Computed values

Q: What does B2GP-PLYP-D3(BJ)//ωB97X-D3(BJ) give for the gas-phase dissociation SiHEt2 → SiEt2 + H (remark: not checked against measurements)?
A: The energy required to break the bond at T = 0 K is 2.80 eV.

Q: What does r2SCAN-D4//ωB97X-D3(BJ) give for the reaction RhI<sub>3</sub>(g) → RhI<sub>2</sub>(g) + I(g) (remark: not checked against measurements; includes a large, rough spin-orbit shift; a ground state's spin is unsure)?
A: The energy required to break the bond at T = 0 K is 1.69 eV.

Task: estimate the PBE0-D3(BJ)//ωB97X-D3(BJ) result for the F–H bond in gas-phase HF (remark: not checked against measurements).
Answer: energy required to break the bond at T = 0 K 5.63 eV

Task: estimate the CCSD(T)//ωB97X-D3(BJ) result for the Pt(CO)(PH<sub>3</sub>) + CO dissociation channel of the isolated Pt(CO)<sub>2</sub>(PH<sub>3</sub>) molecule (remark: not checked against measurements).
Answer: energy required to break the bond at T = 0 K 0.84 eV